{"formula": "NiRh2Zn3", "sg": "P4/mmm, tetragonal", "xc": "DFT-r2SCAN", "atomic volume [Å³/atom]": 12.7}
{"formula": "AlRuO4", "sg": "P21/c, monoclinic", "xc": "DFT-r2SCAN", "atomic volume [Å³/atom]": 9.8}
{"formula": "YPaTe4", "sg": "R-3m, rhombohedral", "xc": "r²SCANh", "atomic volume [Å³/atom]": 33.5}
{"formula": "Ba2VS4", "sg": "P21/m", "xc": "r²SCAN+rVV10", "atomic volume [Å³/atom]": 27.0}